Calculated properties

With LAK on r2SCAN geometries, we obtain for a Zn atom (bonded to 4 O; 2.53 Å from the defect) at interstitial H (charge +1; as a hydroxyl; nearest metals Ga at 2.3 Å, In at 2.5 Å, Zn at 2.5 Å, In at 2.8 Å and In at 3.4 Å) in amorphous InGaZnO4 (remark: such values missed their lab check; a learned potential made the glass; includes a lasting rearrangement of the glass) a ⁶⁷Zn NQCC (C_Q) of -13.3 MHz.
Calculations on a Zn atom (bonded to 4 O at 1.90 to 2.12 Å) in amorphous In-Ga-Zn oxide (In:Ga:Zn = 1:3:6) (defect-free, quenched sample 7) with r2SCAN with semicore states (remark: such values missed their lab check; a learned potential made the glass; the sign means little, as η is near 1) yield a ⁶⁷Zn NQCC (C_Q) of -24.2 MHz.
With rev-vdW-DF2, we obtain for the band of the O-H stretch of hydrogen-bonded OH bonded to two Hf (the lower in wavenumber of 2 such; one mode per cell) at the reacting site after the step O-HfCl3* + H2O → O-HfCl2(OH)* + HCl (earlier: HfCl4 binds at O-H and loses Cl as HCl) on a-HfO2 with 6.7 surface OH sites per nm² (lateral cell size 1.2 nm²) (remark: not checked against measurements; one small patch, and a learned potential made the glass; the product may have lower forms) an out-of-plane IR intensity per cell of 260 km/mol.
Calculations on the ligand transfer F* + Ga(CH3)3 → CH3* + GaF(CH3)2, which hands CH3 to a top Ga atom (originally bonded to 5 F) on fivefold site on the (01-12) surface of GaF3 (lateral cell area of 2.01 nm²) with HSE06-D3(BJ)//r2SCAN+rVV10 (remark: not checked against measurements) yield an energy of the lowest-energy bound state located relative to the separated reactants of -2.40 eV and a ΔE from the most strongly bound state found to the isolated products of 2.63 eV.
With r2SCAN + T-matrix and Boltzmann transport, we obtain for substitutional Si on the N site (SiN) in AlN (q = +1, S = 2/2, n_def = 1×10²⁰ cm⁻³, without phonon–carrier scattering, orientational average) (remark: this method missed its lab check on dopants that give free carriers; the defect's scattering is probably a little low; leaves out scattering by the defect's spin or reorientation) a κL (300 K, boundary MFP 20 nm) of 24.4 W m⁻¹ K⁻¹, a κL (300 K, boundary MFP 100 nm) of 43.5 W m⁻¹ K⁻¹ and a κL (300 K, boundary MFP 1000 nm) of 61.0 W m⁻¹ K⁻¹.
Calculations on I adsorbed on clean InP(110), coverage 2.7 nm⁻² (lateral cell area of 1.47 nm²) with rev-vdW-DF2//r2SCAN+rVV10 (remark: a rebuilt layer, which a real surface needn't reach; r2SCAN+rVV10 missed its lab check on level shifts) yield a ΔV_vac relative to the unmodified surface, referenced to the bulk-like potential in the slab interior of 0.65 eV.
Calculations on atomic I adsorbed on Si-terminated TaSi2(10-12) precovered with 15.7 Si per nm² (simulation cell of 1.53 nm² in the surface plane) with optB88-vdW//rev-vdW-DF2 (remark: the same calculation in rev-vdW-DF2 missed its lab check on clean surfaces; the surface itself rearranges; the layer rearranges into a lower form than its reference; the layer is metastable) yield an adsorption energy, with more negative values meaning stronger binding of -2.51 eV and an adsorption energy difference from the bare surface (positive if weaker) of 0.24 eV.
With transition-state theory on rev-vdW-DF2 on r2SCAN+rVV10 geometries, we obtain for the F-graphene system (single atom, defect-free sheet, no substrate) (remark: not checked against measurements; bonds of the sheet break open; the atom probably desorbs more easily than it passes; rough, by a factor of ten or more; no tunnelling) a log₁₀(k/s⁻¹) for through-sheet barrier crossing from the landing site at 25 °C of -141.5 and a log₁₀(k/s⁻¹) for through-sheet barrier crossing from the landing site at 400 °C of -55.7.
With r2SCAN+rVV10, we obtain for a Se vacancy with added 2 H near the interface of amorphous Al2O3 on monolayer WSe2 (within 1L WSe2, 1.6 Å away from interface no. 1) (remark: one site in one model; one charge is only metastable; includes a wider rearrangement of the stack; the same calculation in HSE06 missed its lab check) an E(-2/-3) − Ev, 1L-WSe2 of 1.87 eV.
With ωB97M-V/SMD//B3LYP-D4 with no outer waters, we obtain for [MoO(C6H4O2)(C6H5O2)2] in aqueous solution (distorted octahedral, singlet, ligand bound by 4 phenolic O and 1 phenolic OH, protonated at coordinated phenolic O and phenolic O; ligand, in any protonation state: catecholate) an IAO partial charge of Mo of 1.89 e, a net charge on the C6H4O2 ligand from IAO population analysis of -0.85 e, a mean q_IAO per C6H5O2 ligand of -0.26 e, a q_IAO(O_oxo) of -0.52 e and an IAO charge on the most positive H of 0.435 e.
Calculations on the Si–Si complex (SiAl–SiAl) in corundum (Al2O3) (ground-state configuration in each charge state) with HSE (remark: the pair may not be bound; not checked against measurements) yield a (+2/-2) charge transition level above the VBM at -1.5% hydrostatic volume change of 6.608 eV, a (+2/-2) charge transition level above the VBM at +1.5% hydrostatic volume change of 6.299 eV, a CTL (+2/-2) referenced to the valence band edge, -2% in-plane biaxial strain on (001) of 6.741 eV, a CTL (+2/-2) referenced to the valence band edge, +2% in-plane biaxial strain on (001) of 5.943 eV, an ε(+2/-2) − E_VBM for the lowest-energy orientation under [100] uniaxial stress at -1% strain of 6.503 eV and an ε(+2/-2) − E_VBM for the lowest-energy orientation under [100] uniaxial stress at +1% strain of 6.362 eV.
With RPBE//rev-vdW-DF2, we obtain for the reaction Ir(EtCp)(cod)* → Ir(cod)* + (EtCp)* on Ir(100) (cod: 1,5-cyclooctadiene) (remark: this method puts whole depositions too far uphill) a ΔEr (each adsorbed species calculated separately) of -3.39 eV.
Calculations on layered hexagonal AlN co-doped with 16.7 cat% In and 16.7 cat% Y, held flat (no applied stress, one SQS realization with cell contents Al32In8Y8N48) with r2SCAN+rVV10 yield an average volume per cation of 23.51 Å3 and a c/a of 1.297.
Calculations on N_O defect near the interface between amorphous Al2O3 and the amorphous InGaZn4O7 beneath it (site in the amorphous Al2O3 film, 0.3 Å off interface 1, bonds to 1 aluminum, 1 gallium and 2 zinc) with HISS (remark: one site in one model; includes a wider rearrangement of the stack; not converged with the cell's size; the same calculation in HSE06 missed its lab check) yield an effective electron correlation energy, U_eff, of the defect in charge state +3 of -0.82 eV, an effective electron correlation energy, U_eff, of the defect in charge state +2 of 0.71 eV, an effective electron correlation energy, U_eff, of the defect in charge state +1 of -0.30 eV and an effective electron correlation energy, U_eff, of the defect in charge state 0 of 0.22 eV.
Calculations on gaseous Ni(CO)2(NH3) (name: amminedicarbonylnickel) with binary-encounter-Bethe (BEB) theory on Hartree-Fock orbitals with an ωB97M-V threshold (remark: not checked against measurements; its ionization threshold is unsure) yield a total electron impact ionisation cross-section at 10 eV of 0.449 Å², a total electron impact ionisation cross-section at 12 eV of 0.828 Å² and a total electron impact ionisation cross-section at 15 eV of 1.47 Å².
With RPBE on r2SCAN geometries, we obtain for amorphous Ta2N with one added Cu atom (largest-void insertion with ionic relaxation, mean of the per-site values) (remark: not checked against measurements; a learned potential made the glass; an estimate, as the glass settled further at some sites) a solution energy relative to bulk Cu of 0.29 eV.
Calculations on an In atom (bonded to 5 O; 3.85 Å from the defect) at an O vacancy holding one H (charge -1; as H on metal; the missing O was bonded to 1 In and 2 Zn; nearest metals Zn at 1.8 Å, In at 2.4 Å, Zn at 2.4 Å, In at 3.4 Å and Zn at 3.7 Å) in amorphous ternary oxide containing indium and zinc in a mole ratio of 1 to 1 with r²SCAN (remark: not checked against measurements; a learned potential made the glass; it may ionize in a larger cell; metals trap two of the electrons, and in HSE06 such forms are almost never as stable as charge +1; without the cell's charged background, about 0.2 eV higher per unit of positive charge; with the core hole its sign may differ) yield an initial-state indium 1s core-electron binding energy minus its mean value in the film without defects of 0.02 eV and a defect-induced initial-state shift in the In 1s binding energy of the same atom of 0.11 eV.
With HSE, we obtain for O interstitial close to the Si(001)/HfO2 interface (0.6 Å inside the Si at interface 2, the lower (001) face against HfO2, bonds to 2 Si in the +2 charge state and to 2 Si in the 0 charge state) (remark: one site in one model; this method missed its lab check) a one third of the trace of the 29Si hyperfine tensor A, atom with the most spin, charge state +1 of -336.6 MHz.
With r2SCAN on HSE06 geometries, we obtain for the Zr–vacancy complex (ZrY–VY) in cubic O3Y2 (charge -1, spin 1/2, on the Y site with 6 O at a mean 2.28 Å and the Y site with 6 O at a mean 2.28 Å, about C1 symmetry, nucleus: O with 3 Y at 2.15 to 2.20 Å, 3.19 Å from the atom with the most spin) (remark: this charge is never the stable one; in a test radical the isotropic part was over 25% off the all-electron value) a Fermi contact hyperfine coupling a_iso of ¹⁷O of -6.07 MHz and a uniaxial hyperfine constant b of the oxygen-17 nucleus (A∥ = a + 2b) of -6.93 MHz.
Calculations on the reaction Cu(hfac)(cod)* → Cu(cyclo[CCH2CH2CHCHCH2CH2CH])(hfac)* + H* on Al-terminated θ-CuAl2(001) precovered with 13.7 H per nm² (1.83 nm² cell, cod: 1,5-cyclooctadiene, hfac: hexafluoroacetylacetonate) with r2SCAN+rVV10//rev-vdW-DF2 (remark: the same calculation in rev-vdW-DF2 missed its lab check on clean surfaces' barriers; the surface itself rearranges; the layer rearranges into a higher form than its reference, and a lower one may exist; an adsorbed state may be short-lived; it may split as it lands; the barrier may be too high, as the path starts above the reactants' lowest state; may include a further rebuilding of the surface; a lower path, on which other bonds change too, may exist) yield an Ea from the adsorbed reactant of 3.15 eV.
Calculations on a random O atom in amorphous In-Ga-Zn oxide (In:Ga:Zn = 3:2:1) (defect-free) with LAK with a full core hole on r2SCAN geometries (remark: such values missed their lab check; a learned potential made the glass) yield a site-averaged O K-edge XANES onset energy (64 sites, 0.25 Mb cross-section criterion, 1 eV broadening, energy scale aligned with the measured ZnO peak) of 531.91 eV, a minimum O K-edge absorption onset over 64 sites (cross-section threshold 0.25 Mb, 1 eV broadening, calibrated to the measured ZnO peak) of 530.76 eV, a maximum O K-edge absorption onset over 64 sites (cross-section threshold 0.25 Mb, 1 eV broadening, calibrated to the measured ZnO peak) of 532.93 eV, a site-to-site variation in the oxygen K-edge onset (1σ, 64 sites) of 0.46 eV, an O K-edge XANES onset at 0.25 Mb (mean of the 16 sites with 2 In and 1 Ga nearest neighbours, broadened by 1 eV, energy scale aligned to the measured ZnO peak) of 531.81 eV and an O K-edge XANES onset at 0.25 Mb (mean of the 6 sites with 2 In and 2 Ga nearest neighbours, broadened by 1 eV, energy scale aligned to the measured ZnO peak) of 532.28 eV.
Calculations on a ligand-exchange intermediate for ScBr3(g) + Ga(CH3)3(g) → Sc(CH3)Br2(g) + Ga(CH3)2Br(g) (total spin 0, having both the existing and the new bonds) with ωB97X-D3(BJ) yield a Sc–Br distance (bond broken in the reaction) of 2.51 Å, a Sc-Br Mayer bond order (bond broken by the reaction) of 0.81, a Ga–C distance (bond broken in the reaction) of 2.12 Å, a Ga-C Mayer bond order (bond broken by the reaction) of 0.57, a r_Sc–C (bond formed during the reaction) of 2.26 Å and a Sc-C Mayer bond order (bond formed by the reaction) of 0.63.
Calculations on the reaction NiCp(NO)* + H* → Ni(NO)* + CpH* on Al-terminated Ni2Al3(10-11) with RPBE//rev-vdW-DF2 (remark: this method puts whole depositions too far uphill; a ligand is bound by another atom than usual) yield a ΔEr (each adsorbed species calculated separately) of -0.28 eV.
With PBEsol on rescaled r2SCAN geometries, we obtain for a freestanding 2.34 nm thick membrane with (001) surface orientation, made of AsTa [#109] (16 atomic layers thick, inequivalent surfaces, Ta termination on top, T = 300 K, current ∥ the more conductive in-plane ⟨100⟩ axis) (remark: not checked against measurements; a lower magnetic state may have been missed; the relaxation wasn't fully converged) a ballistic conductance per unit width at E − EF = -0.2 eV of 11.3 G₀/nm, a ballistic conductance per unit width at E − EF = -0.1 eV of 10.7 G₀/nm, a ballistic conductance per unit width at E − EF = +0.1 eV of 6.88 G₀/nm and a ballistic conductance per unit width at E − EF = +0.2 eV of 6.01 G₀/nm.